α-cristobalite SiO2(101) with single silanols (one OH per surface Si) at 4.9 per nm², reaction O-Zr(NEtMe)3* + O3 → O-Zr(NEtMe)2(NMeCHMe-OOOH)* (oxidant's insertion; following O-H* + Zr(NEtMe)4 → O-Zr(NEtMe)3* + HNEtMe; the grafted Zr is bonded to one O and one OH of the surface), 1.63 nm² surface cell by r²SCAN+rVV10 → ZPE correction to the apparent activation barrier, measured from the separated reactants -0.07 eV, difference in zero-point energy between the product and the separated reactants (product minus reactants) 0.10 eV